Simulation summary

When the removal of one surface atom as SiCl4(g) on initially bare Si(100), with buckled dimers (p(2×2)), after adsorbing 6.8 Cl per nm² (1.18 nm² cell) is calculated with RPBE//r²SCAN+rVV10 (remark: not checked against measurements; an upper bound), the ΔE$_{removal}$ at the most favorable site found, with any ligands drawn from the surface is 4.31 eV.
When the removal of one surface atom as RuO4(g) on O-covered Ru(10$\bar{1}$0) at a coverage of 8.7 O atoms/nm², starting from the clean surface (0.92 nm² slab cell) is calculated with RPBE//r²SCAN+rVV10 (remark: not checked against measurements; an upper bound; r2SCAN+rVV10's magnetism here may be an artefact), the ΔE$_{removal}$ at the most favorable site found, with any ligands drawn from the surface is 6.26 eV.
When the removal of one surface atom as H2O(g) on fluorinated wurtzite ZnO(0001), with 5.6 bridging F per nm², after adsorbing 5.5 HF per nm² (1.08 nm² cell) is calculated with HSE06//r²SCAN+rVV10 (remark: not checked against measurements; a rebuilt layer, which a real surface needn't reach; an upper bound; the polar slab has an unscreened field), the ΔE$_{removal}$ at the most favorable site found, with any ligands drawn from the surface is 2.16 eV.
When the removal of one surface atom as WF6(g) on F-covered W(110) at a coverage of 28.3 F atoms/nm², starting from the clean surface (0.85 nm² slab cell) is calculated with RPBE//r²SCAN+rVV10 (remark: not checked against measurements; a rebuilt layer, which a real surface needn't reach; an upper bound), the ΔE$_{removal}$ at the most favorable site found, with any ligands drawn from the surface is -1.15 eV.
When the removal of one surface atom as Ni(g) on initially clean NiSi(010) (Pnma setting, b the shortest axis) after adsorption of 14.2 Br/nm² (1.13 nm² slab cell) is calculated with r²SCAN+rVV10 (remark: not checked against measurements; a rebuilt layer, which a real surface needn't reach; an upper bound; the starting surface has a lower form), the ΔE$_{removal}$ at the most favorable site found, with any ligands drawn from the surface is 5.19 eV.
We ran r²SCAN+rVV10 on the removal of one surface atom as SiF4(g) on rearranged form of bare β-Si3N4(0001), after replacing 2.0 N per nm² by 3 F each (1.50 nm² cell) (remark: not checked against measurements; a rebuilt layer, which a real surface needn't reach; an upper bound) and found that its ΔE$_{removal}$ at the most favorable site found, with any ligands drawn from the surface is 10.47 eV.
When the removal of one surface atom as NO(g) on initially clean TiN(100) with 5.6 nm⁻² of N replaced, each by 2 O (0.71 nm² slab cell) is calculated with rev-vdW-DF2//r²SCAN+rVV10 (remark: not checked against measurements; a rebuilt layer, which a real surface needn't reach; an upper bound), the ΔE$_{removal}$ at the most favorable site found, with any ligands drawn from the surface is 7.90 eV.
We ran rev-vdW-DF2//r²SCAN+rVV10 on the removal of one surface atom as CuF2(g) on F-covered Cu(110) at a coverage of 11.2 F atoms/nm², starting from the clean surface (0.72 nm² slab cell) (remark: not checked against measurements; a rebuilt layer, which a real surface needn't reach; an upper bound) and found that its ΔE$_{removal}$ at the most favorable site found, with any ligands drawn from the surface is 2.78 eV.
We ran RPBE//r²SCAN+rVV10 on the removal of one surface atom as SiF(g) on 4H-SiC(0001), with one H on each top Si atom, after adsorbing 2.0 HF per nm² (0.98 nm² slab cell) (remark: not checked against measurements; a rebuilt layer, which a real surface needn't reach; an upper bound; on the hexagonally stacked one of this polytype's two terraces) and found that its ΔE$_{removal}$ at the most favorable site found, with any ligands drawn from the surface is 7.29 eV.
We ran HSE06//r²SCAN+rVV10 on the removal of one surface atom as SiF4(g) on (100)-(2×1) Si$_{0.5}$Ge$_{0.5}$ with a single Cl on each dimer atom, after trading 6.5 Cl per nm² for F (1.23 nm² slab cell) (remark: not checked against measurements; a rebuilt layer, which a real surface needn't reach; an upper bound; one random arrangement of the alloy) and found that its ΔE$_{removal}$ at the most favorable site found, with any ligands drawn from the surface is 1.91 eV.
We ran HSE06//r²SCAN+rVV10 on the removal of one surface atom as H2O(g) on rearranged m-HfO$_{2}$(001) slab with HCl adsorbed on the bare surface at an areal density of 11.4 nm⁻² (1.05 nm² slab cell) (remark: not checked against measurements; a rebuilt layer, which a real surface needn't reach; an upper bound) and found that its ΔE$_{removal}$ at the most favorable site found, with any ligands drawn from the surface is 0.89 eV.
When the removal of one surface atom as GaCl3(g) on rearranged, otherwise clean β-Ga$_{2}$O$_{3}$(010) slab with HCl adsorbed at an areal density of 5.1 nm⁻² (1.37 nm² slab cell) is calculated with r²SCAN+rVV10 (remark: not checked against measurements; a rebuilt layer, which a real surface needn't reach; an upper bound), the ΔE$_{removal}$ at the most favorable site found, with any ligands drawn from the surface is 4.31 eV.